First-principles data

With RPBE, we obtain for diffusion of As through the fcc Rh lattice (remark: the same calculation in r2SCAN missed its lab check) a migration barrier of the As_Rh–V_Rh complex of 1.21 eV.